DFT results

At the r2SCAN meta-GGA level, Y₃Si₂ (P4/mbm, no. 127) shows a ρ_calc of 4.49 g/cm³, an E_compound − E_competing phases of 29 meV atom⁻¹, a cohesion energy of 5.12 eV/atom and a density of states at the Fermi level of 0.50 per eV per atom.
In experiments on Cu2NiTiO4 (CuFeO2 type, R-3m), the density is 5.48 g/cm³ (X-ray density). At the r²SCAN+U level, Cu2NiTiO4 (P2/c) shows a ρ_calc of 5.52 g/cm³ and an E_compound − E_competing phases of 4 meV atom⁻¹.
According to r²SCAN+rVV10, MgAl₂TeSe₃ (Cm, no. 8) has a ρ_calc of 3.94 g/cm³, an E_compound − E_competing phases of 30 meV atom⁻¹ and a cohesion energy of 3.85 eV/atom.
According to r2SCAN meta-GGA, Hf2Zr7N10 (R-3m) has a ρ_calc of 8.11 g/cm³, an E_compound − E_competing phases of 131 meV atom⁻¹, a cohesion energy of 7.07 eV/atom and a density of states at the Fermi level of 0.21 per eV per atom.
At the r2SCAN meta-GGA level, Mo₅Os₄Ir₁₅ (C2/m, no. 12) shows a ρ_calc of 19.91 g/cm³, an E_compound − E_competing phases of 39 meV atom⁻¹, a cohesion energy of 7.24 eV/atom and a density of states at the Fermi level of 0.60 per eV per atom.
At the r2SCAN meta-GGA level, Re5CN (P-3m1) shows a ρ_calc of 19.01 g/cm³, an E_compound − E_competing phases of 6 meV atom⁻¹, a cohesion energy of 7.25 eV/atom and a density of states at the Fermi level of 0.23 per eV per atom.
At the r2SCAN meta-GGA level, CsSc₆Se₈ (P2/m, no. 10) shows a ρ_calc of 4.39 g/cm³, an E_compound − E_competing phases of 28 meV atom⁻¹, a cohesion energy of 4.89 eV/atom and a density of states at the Fermi level of 0.34 per eV per atom.
According to r²SCAN+rVV10, PdSiSe (Pca2₁, no. 29) has a ρ_calc of 6.69 g/cm³, an E_compound − E_competing phases of 119 meV atom⁻¹ and a cohesion energy of 4.47 eV/atom.
According to r²SCANh, SrPd₃O₄ (Pm3̄n, no. 223) has a ρ_calc of 7.93 g/cm³ and an E_compound − E_competing phases of -70 meV atom⁻¹.
According to r2SCAN meta-GGA, Pt₂FeAl (P4/mmm, no. 123) has a ρ_calc of 13.89 g/cm³, an E_compound − E_competing phases of 46 meV atom⁻¹, a cohesion energy of 5.58 eV/atom and a density of states at the Fermi level of 0.24 per eV per atom.
According to r2SCAN meta-GGA, W₈HSe₁₆ (P6̄m2, no. 187) has a ρ_calc of 8.70 g/cm³, a cohesion energy of 4.79 eV/atom and a density of states at the Fermi level of 0.182 per eV per atom.
As measured, Ga2Sn2S5 (Pna21) has a density of 4.25 g/cm³ (orthorhombic, calculated from X-ray cell). According to r2SCAN meta-GGA, Ga₂Sn₂S₅ (Pna2₁, no. 33) has a ρ_calc of 4.09 g/cm³, an E_compound − E_competing phases of -6 meV atom⁻¹ and a cohesion energy of 3.68 eV/atom.
According to r²SCAN+rVV10, AlSbI₄Br₂ (P1̄, no. 2) has a ρ_calc of 4.32 g/cm³, an E_compound − E_competing phases of 19 meV atom⁻¹ and a cohesion energy of 2.62 eV/atom.
At the DFT (PBEsol) level, Cu₂Be₃B (R3̄m, no. 166) shows a ρ_calc of 5.54 g/cm³, an E_compound − E_competing phases of 84 meV atom⁻¹ and a density of states at the Fermi level of 0.16 per eV per atom.
At the r2SCAN meta-GGA level, KMg₄P₃ (P4/mmm, no. 123) shows a ρ_calc of 2.00 g/cm³, an E_compound − E_competing phases of 40 meV atom⁻¹ and a cohesion energy of 3.01 eV/atom.
At the r²SCAN+rVV10 level, LaLuSe₃ (Cmcm, no. 63) shows a ρ_calc of 6.90 g/cm³, an E_compound − E_competing phases of -10 meV atom⁻¹ and a cohesion energy of 5.62 eV/atom.
According to r2SCAN meta-GGA, YBi₃O₆ (R3̄, no. 148) has a ρ_calc of 7.79 g/cm³, an E_compound − E_competing phases of 88 meV atom⁻¹ and a cohesion energy of 4.66 eV/atom.
According to r2SCAN meta-GGA, Ta₂Al₄C₅ (R3̄m, no. 166) has a ρ_calc of 7.13 g/cm³, an E_compound − E_competing phases of 44 meV atom⁻¹, a cohesion energy of 6.56 eV/atom and a density of states at the Fermi level of 0.13 per eV per atom.
According to r2SCAN meta-GGA, CdBe₃Te₄ (P4̄3m, no. 215) has a ρ_calc of 5.26 g/cm³, an E_compound − E_competing phases of 65 meV atom⁻¹ and a cohesion energy of 3.12 eV/atom.
According to r2SCAN meta-GGA, Mo₂NiPt₃ (Pmmm, no. 47) has a ρ_calc of 16.04 g/cm³, an E_compound − E_competing phases of 23 meV atom⁻¹, a cohesion energy of 5.78 eV/atom and a density of states at the Fermi level of 0.62 per eV per atom.
According to r²SCAN+D4, Rh₂TiTe₆ (P3̄m1, no. 164) has a ρ_calc of 7.40 g/cm³ and a density of states at the Fermi level of 0.499 per eV per atom.
In the lab, Ge2SbTe4 (amorphous) shows a density of 5.9 g/cm³ (film, X-ray reflectometry). At the r²SCAN+rVV10 level, Ge₂SbTe₄ (R3̄m, no. 166) shows a ρ_calc of 6.28 g/cm³, an E_compound − E_competing phases of 35 meV atom⁻¹, a cohesion energy of 3.03 eV/atom and a density of states at the Fermi level of 0.44 per eV per atom.
At the r2SCAN meta-GGA level, La₂FePd₆ (Fm3̄m, no. 225) shows a ρ_calc of 9.43 g/cm³, an E_compound − E_competing phases of 81 meV atom⁻¹, a cohesion energy of 4.77 eV/atom and a density of states at the Fermi level of 0.30 per eV per atom.
At the r2SCAN meta-GGA level, Re₂₄CuB₃₂ (P3̄m1, no. 164) (without spin polarization) shows a ρ_calc of 14.15 g/cm³, a cohesion energy of 6.99 eV/atom and a density of states at the Fermi level of 0.234 per eV per atom.